Computed values

| compound | space group | case | method | remark | result |
|---|---|---|---|---|---|
| bare Ru(0001) slab | - | reaction Hf(OtBu)4 → Hf(OtBu)3* + OtBu* (Hf(OtBu)4 = tetrakis(tert-butoxo)hafnium) at a full inhibitor layer of butylphosphonic acid (bound by BuPO3H2 → PC4H10O3* + ½ H2; 5.7 per nm²), less one molecule per cell,, supercell area of 1.57 nm² | r2SCAN+rVV10 | not checked against measurements; a surface atom is drawn up, over an unknown barrier; from a constrained structure, not a true saddle; the reference layer relaxed to a lower form | transition-state energy referenced to the reactants at infinite separation 6.86 eV; activation energy Ea referenced to the adsorbed state 7.74 eV; ΔETS = ETS(with inhibitor) − ETS(without inhibitor), best site on each surface 9.31 eV |
| amorphous oxide of In and Ga in the atomic ratio 3:1 | - | Ga atom (neighbours O at 1.81, 1.88 and 1.89 Å; nearest metal Ga at 3.29 Å; 1.84 Å from the defect) with the most spin in its sphere at an O vacancy (charge +1; the missing O was bonded to 2 In and 2 Ga; nearest metals Ga at 1.8 Å, Ga at 2.2 Å, In at 2.5 Å, In at 2.6 Å and In at 3.6 Å) | LAK on r2SCAN geometries | a learned potential made the glass; it may ionize in a larger cell; this form is never the stable one in HSE06 | s-orbital spin population in the atom's PAW sphere 0.122 electrons; p-projected spin density integrated over the atomic PAW sphere 0.109 electrons; d-projected spin population within the atomic PAW sphere 0.003 electrons |
| α-GaN | - | point defect Ge(N), charge-state-specific ground-state geometry | DD-r2SCAN | not checked against measurements | relaxation volume in charge state +1 with the Fermi level at the valence band maximum 17.6 Å^3; relaxation volume at charge +1, Fermi level at the bottom of the conduction band 23.6 Å^3; strain derivative of the defect formation energy, dE_f/dε, for biaxial tension in the (001) plane, q = +1, EF at the VBM -276 meV/%; rate of change of formation energy with axial tensile strain, stress applied along [100] only, charge +1, electron chemical potential at the valence band maximum -93 meV/% |
| amorphous Si3N4, surface groups: 4.3 NH2/nm² + 4.3 NH/nm² | - | reaction [C4H7O2]* + HfCp(NMe2)3 → NMe2* + [C4H7O2]Hf(C5H5)(NMe2)2 (HfCp(NMe2)3 = (cyclopentadienyl)tris(dimethylamido)hafnium) at a full inhibitor layer of butanoic acid (bound by nPrCOOH + NH2* → C4H7O2* + NH3; 4.3 per nm²), supercell area of 1.16 nm² | HSE06-D3(BJ)//r2SCAN+rVV10 | not checked against measurements; from a constrained structure, not a true saddle; its edge-sharing tetrahedra may be unusually reactive; one patch of a glass that a learned potential made; the slab has a lower form | transition-state energy referenced to the reactants at infinite separation 6.20 eV; activation energy Ea referenced to the adsorbed state 7.06 eV |
| bond scission of adsorbed AlH2Cl that gives AlH2* and Cl* on tungsten (110) | - | - | optB88-vdW//rev-vdW-DF2 | the same calculation in rev-vdW-DF2 missed its lab check; the barrier may be far too high, as the path may not begin at the reactant's lowest pose | transition-state energy relative to the adsorbed reactant 0.70 eV; transition-state level on the energy profile, with the gas-phase reactant as zero -2.55 eV |
| oxygen vacancy in amorphous In–Zn–O (In:Zn = 1:5) | - | - | r2SCAN | a learned potential made the glass; not checked against measurements; the RPA puts such levels lower in energy; some of its traps are shallow in r2SCAN, and may ionise in a larger cell | standard deviation among sites of the thermodynamic charge transition level (+2/0) 0.32 eV; σ[ε(+2/0)] over sites, any downhill hops included for each charge state 0.29 eV; SD over sites of the +2/0 charge transition level, without a site change between charge states 0.27 eV |
| non-crystalline In–Ga–Zn oxide with [In]:[Ga]:[Zn] = 1:2:1 | - | In atom (bonded to 6 O at 2.09 to 2.47 Å), defect-free, melt-quenched sample 3 | r2SCAN | such values missed their lab check, which had only other elements; a learned potential made the glass; the sign means little, as η is near 1 | ¹¹⁵In quadrupolar coupling constant C_Q -120 MHz; EFG tensor asymmetry 0.96 |
| am-In2O3 | - | O atom (bonded to 4 In at 2.06 to 2.22 Å), defect-free, melt-quenched sample 2 | r2SCAN with semicore states | such values missed their lab check; a learned potential made the glass | ¹⁷O quadrupolar coupling constant C_Q -2.56 MHz |
| AuSn | P63/mmc, #194 | 1/3[2-1-10](01-12) slip, glide plane in the 1.50 Å interlayer gap | LDA on r2SCAN geometries | not checked against measurements | unstable SFE with out-of-plane relaxation only 722 mJ/m² |
| hafnon (HfSiO4) | - | point defect Ge(Hf), charge 0, atom: Si with 4 O at 1.60 to 1.64 Å, 3.3 Å from the defect | HSE06 ΔSCF on r2SCAN geometries | such values missed their lab check; the frozen core may make Si's shifts 10 to 20% too large | Si 2p core-level shift relative to the perfect crystal -0.52 eV |
| 4H-SiC | P63mc | vacancy of Si next to interstitial F, 4H polytype, charge 0, spin 3/2, on the hexagonal site of Si, about Cs symmetry | DD-PBE0 on HSE06 geometries | a state with opposed spins is lower; not HSE06's ground state | summed spin population Σρ(C) 2.67 electrons; summed spin population Σρ(F) 0.13 electrons; summed spin population Σρ(Si) 0.20 electrons |
| water attack on cluster-modeled SiGe (Si(GeH3)F2-GeH3) with Si-Ge bond rupture in aqueous solution | - | associative pathway in pure water, 3 extra explicit H2O | ωB97M-V/C-PCM//B3LYP-D4 | this method missed its lab check | G_rel of the reactant complex (RC) at 25 °C, with the infinitely separated reactants set to zero 22.8 kJ mol⁻¹; ΔG‡(TS1) relative to separated reactants (Si–O formation + 2 H transfers, 25 °C) 62.5 kJ mol⁻¹; relative free energy ΔG of the adduct IM1 at 25 °C (separated reactants taken as zero) 38.0 kJ mol⁻¹; ΔG_TS2 relative to the free reactants (Si-Ge breaking, T = 25 °C) 78.2 kJ mol⁻¹; ΔG of the second intermediate vs. separated reactants (bond broken, new group bound to the center, 25 °C) 55.3 kJ mol⁻¹; free energy of the product complex with respect to the isolated reactants at 25 °C -85.5 kJ mol⁻¹ |
| amorphous SiO2 with 4.1 OH per nm² | - | reaction [C2H3O2]* + WCl5 → Cl* + [C2H3O2]WCl4 at a full inhibitor layer of acetic acid (bound by AcOH + OH* → C2H3O2* + H2O; 3.4 per nm²), less one molecule per cell,, 1.45 nm² cell | r2SCAN+rVV10 | an unconfirmed saddle; one patch of a glass that a learned potential made; the slab has a lower form | Bader net atomic charge of the reacting Si at the saddle point 3.28 e; Bader net atomic charge of the reacting O at the saddle point -1.34 e; Bader net atomic charge of the reacting W at the saddle point 2.36 e; Bader net atomic charge of the reacting Cl at the saddle point -0.62 e |
| monoclinic HfO2 | P21/c, #14 | point defect N(O), charge +2, spin 1/2, on the O site with 3 Hf at a mean 2.08 Å, about C1 symmetry, nucleus: O with 3 Hf at 2.06 to 2.15 Å, 2.6 Å from the atom with the most spin | PBEsol on HSE06 geometries | the sign means little, as η is near 1 | ¹⁷O CQ 0.61 MHz |
| the gas-phase reaction RuCl3 + H2 → RuHCl2 + HCl | - | - | transition-state theory on ωB97M-V//PBE0-D3(BJ) | not checked against measurements; unsure, as CCSD(T) disagrees; oxidative addition wasn't searched | log10(k_obs/s⁻¹) under pseudo-first-order conditions, 100 Pa co-reactant, 200 °C -3.3; log10(k_obs/s⁻¹) under pseudo-first-order conditions, 100 Pa co-reactant, 300 °C -2.0; log10(k_obs/s⁻¹) under pseudo-first-order conditions, 100 Pa co-reactant, 400 °C -1.1 |
| C2H4 on Ir(111) with 3.9 preadsorbed C atoms per nm² | - | A = 1.03 nm² | r2SCAN+rVV10//rev-vdW-DF2 | the same calculation in rev-vdW-DF2 missed its lab check on clean surfaces; the search may have missed a lower arrangement of the layer | adsorption energy E_ads (negative = bound) -1.34 eV; coverage-induced change in adsorption energy from the clean surface (positive if weaker) 0.26 eV |